Simulation summary

[DFT-LDA] cubic CaMgAl4 intermetallic [No. 216]: average volume per atom = 19.3 Å^3/atom
[r2SCAN meta-GGA] monoclinic ZrTa5B6 (zirconium tantalum boride) [No. 12], -2% biaxial strain in the (001) plane: average volume per atom = 12.1 Å^3/atom